Computed values

* HgCdTe2(001) [zincblende (100)]/Ba2PbO4(001) stack: r²SCAN+rVV10 separation work 0.42 J m-2, smallest cross-interface atomic separation 2.17 Å, interface dipole barrier 1.38 eV
* Pt/ZnO(000-1) Schottky contact: r²SCAN with HSE06 band edges (remark: this method failed its lab check) n-type Schottky barrier 0.56 eV, p-type Schottky barrier 1.94 eV [experimental value: Pt on ZnO: Schottky barrier for electrons = 0.75 eV (298 K, vacuum-cleaved surface, photoresponse)]
* LaGe on H-terminated diamond(110): r²SCAN specific interfacial energy 0.24 J m-2
* VP/c-BN(001) Schottky contact: r²SCAN with HSE06 band edges (remark: this method failed its lab check) n-type Schottky barrier 2.58 eV, p-type Schottky barrier 3.20 eV
* Ta/InAlAs2(110) Schottky contact: r²SCAN specific interfacial energy 0.56 J m-2
* Hg0.3125Cd0.6875Te/Cd0.1875Mg0.8125Te on MgTe(001): HSE06 + SOC conduction-band offset (Cd0.1875Mg0.8125Te minus Hg0.3125Cd0.6875Te) 1.177 eV, valence-band offset (Hg0.3125Cd0.6875Te minus Cd0.1875Mg0.8125Te) 0.744 eV, theoretical E_g(Hg0.3125Cd0.6875Te) 0.683 eV, theoretical E_g(Cd0.1875Mg0.8125Te) 2.604 eV
* amorphous Hf0.7Sm0.3O1.85 deposited on GaN: r²SCAN (remark: a learned potential made the glass) dielectric film density 8.267 g/cm3, ε_∞ of the gate dielectric 3.978
* Hf3Ge2/c-BN(110) Schottky contact: r²SCAN specific interfacial energy 3.38 J m-2
* Hg0.0625Zn0.5Cd0.4375Se–MgSSe (50% Se) heterointerface, coherently strained to (110)-oriented GaAs: HSE06 + SOC conduction-band offset (MgS0.5Se0.5 minus Hg0.0625Zn0.5Cd0.4375Se) 1.112 eV, valence-band offset (Hg0.0625Zn0.5Cd0.4375Se minus MgS0.5Se0.5) 1.205 eV, theoretical E_g(Hg0.0625Zn0.5Cd0.4375Se) 1.526 eV, theoretical E_g(MgS0.5Se0.5) 3.843 eV
* amorphous In0.6Si0.4O1.46N0.16 deposited on 4H-SiC: dielectric-dependent PBE0 (remark: a learned potential made the glass) theoretical dielectric film band gap (E_g) 3.804 eV
* Ta3B2(100)/Ag2GeS3(110) stack: r²SCAN+rVV10 smallest cross-interface atomic separation 1.90 Å, interface dipole barrier -0.74 eV
* t-ZrO2(101)/ε-GaSe(0001) heterojunction: r²SCAN+rVV10 with HSE06 band edges valence-band offset (ZrO2 minus GaSe) -1.92 eV, conduction-band offset (ZrO2 minus GaSe) 1.99 eV
* La2Hf2O7(110)/BaMg2P2(0001) heterojunction: r²SCAN+rVV10 with HSE06 band edges valence-band offset (La2Hf2O7 minus BaMg2P2) -3.09 eV, conduction-band offset (La2Hf2O7 minus BaMg2P2) 1.06 eV
* HfC(100)/BaZnF4(010) contact: r²SCAN+rVV10 with HSE06 band edges (remark: this method failed a lab check: a barrier's change between two metals on one substrate) n-type Schottky barrier 0.91 eV, p-type Schottky barrier 6.26 eV
* F-43m BP(111)A on F-43m GaN(111)B, fit 4: r²SCAN+rVV10 (remark: not checked against measurements) valence-band offset (BP minus GaN) 1.85 eV, conduction-band offset (BP minus GaN) 1.08 eV
* Ni3Sn4(001)/SrAs(10-10) contact: r²SCAN+rVV10 with HSE06 band edges (remark: this method failed a lab check: a barrier's change between two metals on one substrate) n-type Schottky barrier -0.04 eV, p-type Schottky barrier 0.62 eV
* largely disordered Ba3Ir on amorphous HfO2: r²SCAN (remark: a learned potential made the glass) vacuum work function of the electrode cleaved from the insulator 2.381 eV, unrelaxed work of separation 2.532 J m-2
* Mo0.25W0.75S2 on WTeS: r²SCAN+rVV10 with HSE06 band edges (remark: this method failed a lab check: barrier for holes) valence-band offset (WTeS minus Mo0.25W0.75S2) -0.049 eV
* cubic HfO2(111)/SrY2O4(100) heterojunction: r²SCAN+rVV10 with HSE06 band edges valence-band offset (HfO2 minus SrY2O4) -1.04 eV, conduction-band offset (HfO2 minus SrY2O4) -0.91 eV
* V(110) on YF3(001): r²SCAN+rVV10 with HSE06 band edges n-type Schottky barrier 3.53 eV
* Pt(001)/GaAs(001) interface with Sn on the Ga site, impurity sheet density 0.78×10¹⁴ cm⁻²: r²SCAN (remark: the reference site may not be converged; an idealized interface; this method failed its lab check on Si and Ge) energy of segregation to the interface from within GaAs -1.11 eV
* PbSnO3–La0.5Y0.5ScO3 heterointerface, coherently strained to (001)-oriented La0.5Y0.5ScO3: a dielectric-dependent hybrid + SOC valence-band offset (PbSnO3 minus La0.5Y0.5ScO3) 0.382 eV, theoretical E_g(PbSnO3) 3.179 eV, theoretical E_g(La0.5Y0.5ScO3) 6.313 eV
* Ge(100)/GaSb(100) stack: r²SCAN+rVV10 separation work 1.37 J m-2, smallest cross-interface atomic separation 2.42 Å, interface dipole barrier 0.43 eV
* CoAl(100)/cubic GeTe(100) contact: r²SCAN+rVV10 with HSE06 band edges (remark: this method failed a lab check: a barrier's change between two metals on one substrate) n-type Schottky barrier 0.35 eV, p-type Schottky barrier -0.07 eV